HfSn3S7Se in R3m, -2.4% biaxial strain in the (0001) plane
functional: HSE06 hybrid DFT
calculated band gap: 1.4 eV

Li3TaNb2Co3Al3 in Imm2, no. 44, Imm2 order with 100% unlike pairs
functional: HISS
calculated band gap: 1.3 eV

Y2PtAuGa4Al8 in I4/mmm, no. 139
functional: GGA-PBEsol
calculated band gap: 0.0 eV

MnFe5Al6 in P4/mmm
functional: DFT-LDA
calculated band gap: 0.0 eV

Sr3V2O8 in C2, +0.8% biaxial strain in the (001) plane
functional: HSE06 hybrid DFT
calculated band gap: 5.2 eV
experiment: unstrained Sr3V2O8 (rhombohedral, R-3m): optical gap = 3.85 eV (fundamental absorption boundary, optical absorption)

Ti2CoNiSi2 in R3m
functional: MN15-L
calculated band gap: 0.0 eV

Cs2MnF4 in I4/mmm
functional: WC
calculated band gap: 2.0 eV

Ta3NbW2Ag2 in Pmm2, no. 25, at 6 GPa
functional: r2SCAN+SOC
calculated band gap: 0.0 eV